Crystal  Space group  Method  Result
SrNiAuCd  R3m  HSE12  average volume per atom 23.7 A^3/atom
ZrAgGa  P-6m2  DFT-PBEsol  lowest Γ-point phonon frequency excluding acoustic modes (imaginary reported as negative) 89.51 cm⁻¹